Compound; Space group; System; Functional; d_min(I-Ir) [Å]; d_min(I-Si) [Å]; I offset from the closest perfect-lattice Si position (a vacancy) [Å]
IrSi; Pnma; I trapped at a vacancy of Si, I next to 6 Ir and 4 Si; r2SCAN; 2.60; 2.95; 0.15